reaction SiH3N(CH3)2* → N(CH3)2* + SiH3* on Ni/Si-terminated NiSi(111) precovered with 1.3 iPr-amd per nm², 1.54 nm² cell, iPr-amd: N,N'-diisopropylacetamidinate
functional: rev-vdW-DF2
remark: this method missed its lab check on clean surfaces' barriers; only an estimate, as no saddle converged
transition-state energy referenced to the vapour-phase reactant: -0.43 eV